With B2GP-PLYP-D3(BJ)//ωB97X-D3(BJ), we obtain for gaseous Mo(iPrCp)2 (name: bis(isopropylcyclopentadienyl)molybdenum) an ionization energy without geometry relaxation of 5.78 eV.
With CCSD(T)//ωB97X-D3(BJ), we obtain for gaseous SnHEt2 (name: diethylhydridotin) (remark: not checked against measurements) an ionization energy without geometry relaxation of 7.32 eV, an ionization energy (adiabatic) of 6.55 eV, a vertical electron affinity EA_v of 1.09 eV, an EA_adiab of 1.71 eV and a vertical electron detachment energy of the anion of 2.09 eV.
Calculations on gaseous (CF3CO)2O (name: trifluoroacetic anhydride) with r²SCAN-D4//ωB97X-D3(BJ) (remark: this method's mean absolute error is over its lab check's limit) yield an ionization energy without geometry relaxation of 11.10 eV and an EA_adiab of 1.43 eV.
With PBE0-D3(BJ)//ωB97X-D3(BJ), we obtain for gaseous SiCl(NHMe) (name: chloro(methylamido)silicon) (remark: not checked against measurements) an ionization energy without geometry relaxation of 9.18 eV, an ionization energy (adiabatic) of 8.62 eV, an EA_adiab of 0.28 eV and a vertical electron detachment energy of the anion of 1.24 eV.
Calculations on gaseous CoF(OH) (name: fluoro(hydroxo)cobalt) with B2GP-PLYP-D3(BJ)//ωB97X-D3(BJ) (remark: not checked against measurements; an electronic state is unsure; not a one-electron transition, so may not be a spectrum's first strong band) yield an ionization energy without geometry relaxation of 10.80 eV.
Calculations on gaseous RuBr2(CO) (name: dibromo(carbonyl)ruthenium) with r²SCAN-D4//ωB97X-D3(BJ) (remark: not checked against measurements) yield an ionization energy without geometry relaxation of 8.85 eV, a vertical electron affinity EA_v of 2.95 eV, an EA_adiab of 3.14 eV and a vertical electron detachment energy of the anion of 3.17 eV.
With r²SCAN-D4//ωB97X-D3(BJ), we obtain for gaseous InMe2(CF3) (name: dimethyl(trifluoromethyl)indium) (remark: not checked against measurements) an ionization energy without geometry relaxation of 9.28 eV, an ionization energy (adiabatic) of 8.20 eV, a vertical electron affinity EA_v of 0.25 eV, an EA_adiab of 1.02 eV and a vertical electron detachment energy of the anion of 1.82 eV.
Calculations on gaseous triaz (name: the neutral radical of the 1,3-diisopropyltriazenido ligand) with PBE0-D3(BJ)//ωB97X-D3(BJ) (remark: not checked against measurements) yield an ionization energy without geometry relaxation of 8.15 eV, a vertical electron affinity EA_v of 1.12 eV and a vertical electron detachment energy of the anion of 2.19 eV.
Calculations on gaseous ZnMe2(py) (name: dimethyl(pyridine)zinc) with ωB97M-V//ωB97X-D3(BJ) (remark: not checked against measurements) yield an ionization energy without geometry relaxation of 8.47 eV, an ionization energy (adiabatic) of 7.43 eV, an EA_adiab of 0.37 eV and a vertical electron detachment energy of the anion of 0.67 eV.
Calculations on gaseous YMe2(OH) (name: hydroxodimethylyttrium) with CCSD(T)//ωB97X-D3(BJ) (remark: not checked against measurements) yield an ionization energy without geometry relaxation of 8.46 eV, an ionization energy (adiabatic) of 7.77 eV, a vertical electron affinity EA_v of 0.47 eV, an EA_adiab of 0.72 eV and a vertical electron detachment energy of the anion of 0.82 eV.
With r²SCAN-D4//ωB97X-D3(BJ), we obtain for gaseous SiF2(NHMe) (name: difluoro(methylamido)silicon) (remark: not checked against measurements) an ionization energy without geometry relaxation of 8.51 eV, an ionization energy (adiabatic) of 7.41 eV, a vertical electron affinity EA_v of 0.65 eV, an EA_adiab of 1.48 eV and a vertical electron detachment energy of the anion of 2.30 eV.
Calculations on gaseous GaMe(NiPr2) (name: (diisopropylamido)(methyl)gallium) with ωB97M-V//ωB97X-D3(BJ) (remark: not checked against measurements) yield an ionization energy without geometry relaxation of 6.99 eV, an ionization energy (adiabatic) of 5.42 eV, a vertical electron affinity EA_v of 0.74 eV, an EA_adiab of 1.29 eV and a vertical electron detachment energy of the anion of 1.59 eV.